Computed values

Crystal; Symmetry; System; Theory; Remark; Isotropic hyperfine parameter a(⁶⁹Ga) [MHz]; Anisotropic part (A∥ − a_iso)/2 of the ⁶⁹Ga hyperfine interaction [MHz]
zinc-blende GaAs; F-43m; interstitial Co, charge +1, spin 1, about Td symmetry, nucleus: Ga with 4 As at 2.41 to 2.49 Å and 1 Co at 2.57 Å, 2.57 Å from the atom with the most spin, mean of 4 alike; PBEsol on HSE06 geometries; the isotropic part lacks core polarization; -8.74; -1.74
wurtzite gallium nitride; P63mc, No. 186; Sc-N pair (Sc(Ga)–N(i)), charge 0, spin 1/2, about C1 symmetry, nucleus: Ga with 4 N at 1.84 to 1.93 Å, 1.84 Å from the atom with the most spin; DD-PBE0 on HSE06 geometries; the isotropic part lacks core polarization; -64.3; 1.61
HZO; Pc, No. 7; Ga-Y pair (GaHf–YZr), polar orthorhombic phase, Hf and Zr in alternate (001) planes, charge -1, spin 1/2, about C1 symmetry, nucleus: Ga with 6 O at 1.98 to 2.06 Å, part of the defect, 2.0 Å from the atom with the most spin; DD-PBE0 on HSE06 geometries; "this charge is never the stable one; the isotropic part lacks core polarization"; -80.1; 0.81
beta-Ga2O3; C2/m; Ca on Ga's site next to interstitial H, charge +1, spin 1/2, on the Ga site with 6 O at a mean 2.00 Å, about C1 symmetry, nucleus: Ga with 4 O at 1.80 to 1.90 Å, 1.9 Å from the atom with the most spin; PBEsol on HSE06 geometries; the isotropic part lacks core polarization; -55.2; 1.64